First-principles data

- α-cristobalite silica(100) (P4₃2₁2), 12.6 Å thick layer: r²SCAN surface energy 2.20 J/m2 [experiment: SiO2 (phase not stated): mean surface energy = 0.287 J/m² (surface free energy in vacuo)]
- ordered Zr₀.₅Ti₀.₅C(010) (Pmmn), 9.0 Å thick layer: r²SCAN (remark: doubtful: it includes the strain energy of another functional's geometry) surface energy 1.61 J/m2
- BGeLiO₄(100) (I4̄), 6.8 Å thick layer: SevenNet-0+D3(BJ) (machine-learned potential) surface energy 1.35 J/m2
- ScZnInO4 (R3m), (11-20) surface, 6.9 Å film: MACE-MPA-0 (machine-learned potential) surface energy 0.98 J/m2
- bcc potassium(001), 15.6 Å thick layer: r²SCAN+rVV10 (remark: doubtful: it includes the strain energy of another functional's geometry) surface energy 0.14 J/m2 [experiment: K (bcc, Im-3m): mean surface energy = 0.149 J/m²]
- α-quartz germania(0001) (P3₂21), 9.5 Å thick layer: optB88-vdW surface energy 1.08 J/m2
- rock-salt BaO (Fm-3m), (110) surface, 11.7 Å film: GGA-PBEsol surface energy 0.75 J/m2
- NiMoP2 (P63/mmc), (10-10) surface, 5.8 Å film: GGA-PBE surface energy 1.64 J/m2
- ordered Mg₀.₅Zn₀.₅O(112̄0) (P3m1), 8.2 Å thick layer: GGA-PBEsol surface energy 1.23 J/m2
- tantala(010) (Cmmm), 19.7 Å thick layer: GGA-PBEsol (remark: doubtful: it includes the strain energy of another functional's geometry) surface energy 0.79 J/m2
- bcc iron(001), 7.0 Å thick layer: SevenNet-l3i5 (machine-learned potential) surface energy 2.38 J/m2 [experiment: Fe (Im-3m): mean surface energy = 2.1 J/m² (generally measured just below the melting point)]
- CsCl-type RbI (Pm-3m), (110) surface, 18.5 Å film: PBEsol+D3 surface energy 0.28 J/m2
- B2 HgLa(110), 8.3 Å thick layer: GGA-PBE surface energy 0.66 J/m2
- BiNbTe₄(110) (Imma), 5.7 Å thick layer: MS2 (remark: doubtful: it includes the strain energy of another functional's geometry) surface energy 0.24 J/m2
- Ge₂Si₂TiW(110) (F222), 4.1 Å thick layer: PET-OMat-S (machine-learned potential) surface energy 1.23 J/m2
- C₂SiTa(101̄0) (P6₃mc), 13.9 Å thick layer: GGA-PBE surface energy 1.50 J/m2